DFT results

When Zn5Ge (space group Cmmm) is calculated with r²SCAN, the ε2^inter(0.5 eV) is 131, the ε2^inter(0.75 eV) is 74, the ε2^inter(1 eV) is 56, the ε2^inter(1.25 eV) is 45, the ε2^inter(1.5 eV) is 34 and the ε2^inter(2 eV) is 25.
We ran r2SCAN+U on NpFr2O2Br4 (space group P21/c) and found that its magnetic moment is 0.0 μ_B/atom.
When BaSc2P2 (space group P-3m1) is calculated with r²SCAN (remark: With all its spins parallel, the crystal lies 11 meV per spin above this order in r2SCAN+rVV10, which is far more than in the model. So its spins don't follow the model, and none of these values can be relied on), the average on-site plus induced spin moment μs per Sc is 0.40 Bohr magnetons.
When Zr5As2Te4 (space group R-3m) is calculated with r2SCAN+rVV10, the CIE L* is 75, the CIE a* is 1, the CIE 1976 b* coordinate is 3 and the chroma C* is 3.
We ran r²SCAN on Ti3Se5 (space group P-1) and found that its Drude plasma frequency is 1.39 eV, its rms band velocity at the Fermi level is 1.89 ×10⁵ m/s, its ρ·λ is 51.5 ×10⁻¹⁶ Ω m², its lowest plasma frequency ωp is 0.90 eV, its maximum plasma energy ħω_p is 1.89 eV and its best-axis ρλ is 30.8 ×10⁻¹⁶ Ω m².
We ran r2SCAN+rVV10 on CsBa2YBr8 (space group P2/m) and found that its electron mass 3° off the ab-plane normal is 0.73 mₑ, its electron effective mass me* at 3° from a is 4.3 mₑ and its electron mass parallel to the b-axis is 15 mₑ.
We ran r²SCAN on CaHf3Zr2N6 (space group C2/m) and found that its minimum hafnium–nitrogen bond distance d_min is 2.21 Å, its minimum zirconium–nitrogen bond distance d_min is 2.32 Å and its minimum calcium–nitrogen bond distance d_min is 2.39 Å.
We ran r²SCAN on AuAg14As (space group Amm2) and found that its closest Ag–Ag contact distance is 2.89 Å, its minimum silver–arsenic bond distance d_min is 2.89 Å and its minimum silver–gold bond distance d_min is 2.91 Å.